DFT results

[Boltzmann equation in r2SCAN] m-zirconium dioxide: ratio of coherence conductivity κ_c to total lattice thermal conductivity κ_L at 600 K (BTE with the r2SCAN functional) = 14 %, Tr(κ_L)/3 (r2SCAN, T = 600 K) = 5.2 W/m-K, κ_L anisotropy (max/min) at 600 K from the r²SCAN phonon BTE = 1.34, κ_lat along the lowest-conductivity axis (T = 600 K, BTE, r²SCAN) = 4.41 W/m-K, ⟨Γ/ω⟩ (phonon BTE, r2SCAN, 600 K) = 3.6 %